DFT results

When Al1 Ga1 Se1 Te1 (space group Pm, No. 6) is calculated with PET-OMat-S+D3(BJ) (machine-learned potential), the ΔE_mix vs. R3m Al2TeSe and R3m Ga2TeSe is -17.16 meV atom⁻¹.